First-principles data

OH-terminated amorphous HfO<sub>2</sub> (6.7 OH nm⁻²), reaction SiH3Me → SiH2Me* + H* (SiH3Me = methylsilane), surface cell area 1.19 nm² / HSE06-D3(BJ)//r2SCAN+rVV10 (remark: not checked against measurements; one patch of a glass that a learned potential made; the product is barely a minimum) / reaction energy (from the separated reactants to the adsorbed products): 0.09 eV